DFT results

When LiLu5Ti2O12 (space group Cc, no. 9) is calculated with r2SCANh, the net spin moment is 0.0 μB per atom.
When NaVWO6 (space group Cm) is calculated with DFT-PBEsol, the net spin moment is 0.0 μB per atom.
When Sr8Ni8O23 (space group P63/mmc, no. 194) is calculated with r2SCAN+U, the net spin moment is 0.0 μB per atom.
We ran DFT (r2SCAN) on Sr7La2O10 (space group R-3m, no. 166) and found that its net spin moment is 0.0 μB per atom.
When Sc2Pt5In4 (space group P4/mmm, no. 123) is calculated with DFT (r2SCAN), the net spin moment is 0.0 μB per atom.
We ran r2SCAN+rVV10 on ZnInGaS4 (space group P63mc, no. 186) and found that its net spin moment is 0.0 μB per atom.
We ran r2SCAN+U on spinel cobalt orthogermanate and found that its net spin moment is 0.0 μB per atom.
We ran DFT (r2SCAN) on Tm3Pt (space group Pnma, no. 62) (remark: 4f moments left out; the magnetic order is undecided) and found that its net spin moment is 0.1 μB per atom.
We ran DFT (r2SCAN) on AcAlSi2 (space group P-3m1) and found that its net spin moment is 0.0 μB per atom.
We ran DFT-PBE on L21 Ru2CrGe and found that its net spin moment is 0.0 μB per atom.
When TlCdBr3 (space group Pnma) is calculated with r2SCAN+rVV10, the net spin moment is 0.0 μB per atom.
When BaCuAs (space group P-6m2, no. 187) is calculated with DFT (r2SCAN), the net spin moment is 0.0 μB per atom.
We ran DFT-PBE on sodium alanate (NaAlH4) (space group P-1, no. 2) and found that its net spin moment is 0.0 μB per atom.
We ran DFT-PBE on Cs2RbMnCl5 (space group I4/mcm) and found that its net spin moment is 0.0 μB per atom.
When Li3FeS4 (space group I-42m, no. 121) is calculated with DFT-PBE, the net spin moment is 0.1 μB per atom.
When LuFeGa5 (space group P4/mmm, no. 123) is calculated with DFT (r2SCAN), the net spin moment is 0.0 μB per atom.
When ErPdSb (space group F-43m, no. 216) is calculated with DFT-PBE (remark: 4f moments left out), the net spin moment is 0.0 μB per atom.
We ran DFT-PBE on Tb3Ni13B2 (space group P6/mmm) (remark: 4f moments left out) and found that its net spin moment is 0.1 μB per atom.
When NiTa2Se3S2 (space group Cmcm, no. 63) is calculated with r2SCAN+rVV10, the net spin moment is 0.0 μB per atom.
When CsLi2TlCl4 (space group I422, no. 97) is calculated with DFT (r2SCAN), the net spin moment is 0.0 μB per atom.
We ran r2SCAN+rVV10 on Hg2IBr (space group I4mm, no. 107) and found that its net spin moment is 0.0 μB per atom.
We ran DFT-PBE on Cu2CdI4 (space group I-42m) and found that its net spin moment is 0.0 μB per atom.
When Be2NCl (space group I-42d, no. 122) is calculated with DFT (r2SCAN), the net spin moment is 0.0 μB per atom.
We ran DFT (r2SCAN) on Nb4C2N (space group I4/mmm, no. 139) and found that its net spin moment is 0.0 μB per atom.
When SrPtCd (space group Pnma, no. 62) is calculated with DFT (r2SCAN), the net spin moment is 0.0 μB per atom.
When Chevrel-phase SrMo6S8 is calculated with DFT (r2SCAN), the net spin moment is 0.1 μB per atom.
When NbNSe (space group Pmmn, no. 59) is calculated with DFT (r2SCAN), the net spin moment is 0.0 μB per atom.
When lead indium niobate (Pb2InNbO6) (space group R3, no. 146) is calculated with DFT (r2SCAN), the net spin moment is 0.0 μB per atom.
When cesium hexafluoroantimonate (CsSbF6) (space group P3m1, no. 156) is calculated with PBE0, the net spin moment is 0.0 μB per atom.
We ran DFT (r2SCAN) on BaSi2B2O8 (space group Pnma, no. 62) and found that its net spin moment is 0.0 μB per atom.
When gold(I) chloride (AuCl) (space group Ibam, no. 72) is calculated with DFT (r2SCAN), the net spin moment is 0.0 μB per atom.
When Ta4WC4 (space group I4/m, no. 87) is calculated with DFT-PBE, the net spin moment is 0.0 μB per atom.